DFT results

formula & space group & theory & remark & formation energy [eV/atom] \\
\hline
ordered In$_{0.25}$Al$_{0.75}$As & #13 & r²SCAN & doubtful: it includes the strain energy of another functional's geometry & -0.22 \\